First-principles data

Compound	Space group	System	Theory	Remark	Result
PdNb2Se6	C2/m, monoclinic	neutral selenium vacancy defect (Vac_Se) (site 2 of 3), 27-atom simulation cell	HISS	-	D(E) averaged from about 0.4 eV below to about 0.4 eV above EF 0.148 states/eV per atom
SrFe2NAs	Cmcm, orthorhombic	(100) facet, thickness t = 3.9 Å	PBEsol	-	E_surf 1.40 J m⁻²
SrPdAuSn2	P4/nmm, tetragonal	-	PET-MAD-S 1.6 (machine-learned potential)	-	average volume per atom 24.2 A^3/atom
CaZnIn	P-62m	(10-10) surface, 6.3 Å film	HSE06	doubtful	D(E) averaged from about 0.2 eV below to about 0.2 eV above EF 0.662 states/eV per atom
CaIn2TiO6	R3, rhombohedral	neutral oxygen vacancy defect (Vac_O) (3-fold site), 40-atom simulation cell, with respect to the elemental phases	MACE-MPA-0 (machine-learned potential)	-	formation energy 4.47 eV
Fe2PtCoNi5	Cm, monoclinic	-	EAM (force field)	-	Voigt–Reuss–Hill shear modulus 61.73 GPa; VRH-averaged elastic modulus E 166.0 GPa; highest Gamma-point phonon wavenumber of the calculated cell 301.8 cm-1; energy of mixing ΔE_mix (reference states: Fe2PtNi6 and Fe2PtCo6, both in space group C2/m) 0.333 meV per atom; VRH Poisson's ratio 0.344; longitudinal wave velocity of the polycrystalline aggregate 4.905 km s⁻¹
GaAl2Se3	C2/m, monoclinic	-	HSE06+D3	doubtful: the cell may not be fully relaxed	average volume per atom 25.0 A^3/atom
YHf5N6	C2/m, monoclinic	-	r2SCAN	-	ΔHf -1.90 eV atom⁻¹
Ca8PN4	F-43m, cubic	(001) facet, thickness t = 5.2 Å	optPBE-vdW	-	D(E) averaged from about 0.2 eV below to about 0.2 eV above EF 0.221 states/eV per atom
Ba2Au2SnAs	P-6m2, hexagonal	neutral barium vacancy defect (Vac_Ba), 24-atom simulation cell, with respect to the elemental phases	MS0	doubtful: it includes the strain energy of another functional's geometry	formation energy 3.89 eV
HfCoSi	P4/nmm	(100) surface, 11.1 Å film	LDA	-	work function φ 4.30 eV
Mg2Ir3Zn3	Amm2	-	MACE-MPA-0 (machine-learned potential)	-	Voigt–Reuss–Hill shear modulus 53.40 GPa; VRH-averaged elastic modulus E 142.2 GPa; VRH Poisson's ratio 0.331; longitudinal wave velocity of the polycrystalline aggregate 4.369 km s⁻¹; transverse acoustic velocity vT in polycrystalline form 2.195 km s⁻¹; elastic-constant Debye temperature TD 294.7 K